Simulation summary

Within LDA on r²SCAN+rVV10 geometries, an unsupported (100) nanosheet comprising 6 cationic layers of antipolar Pbca-HfO2 (2 adsorbed H2O per face per 26 Å² surface unit cell, indices based on a 10.0 × 5.2 × 5.0 Å unit cell) (remark: not checked against measurements; sensitive to the arrangement of H) is found to have a size of the vacuum-level shift from one face to the other of 0.00 eV.